Simulation summary

- Pb2MgSnTe4 (R3m), -2% biaxial strain in the (11-20) plane: CHGNet 0.3.0 (machine-learned potential) energy relative to the unstrained cell 1.714 meV/atom, mean in-plane stress, positive in tension -0.459 GPa